Calculated properties

vacancy on a Si site near the interface of pseudomorphic Ge on (001) Si, 3.4 Å into the Si from interface 1, at a site bonded to 4 Si by HISS (remark: one site in one model; a nearby site is lower; a lower state of another sort isn't counted; the defect moves or rebonds away from this site; the same calculation in HSE06 missed its lab check) -> -1/-2 trap level above the germanium valence band edge 0.14 eV
wurtzite-phase Al$_{0.67}$Sc$_{0.33}$N (0001) layer between two grounded Ti-terminated TiN (111) contacts, 8 cation planes thick, ordered alloy with zigzag chains of the rarer cation, rock-salt TiN strained to fit the film, abrupt single-domain model, with Al in place of all the outermost cations at its top interface, at the bottom electrode by r2SCAN+rVV10 (remark: this method missed its lab check; the electrode is strained by up to 5.6%; includes any change in the interface's bonding) -> Δφ$_{Bn}$ on switching P from pointing toward the electrode to pointing away from it -1.21 eV, effective interfacial screening length -0.046 Å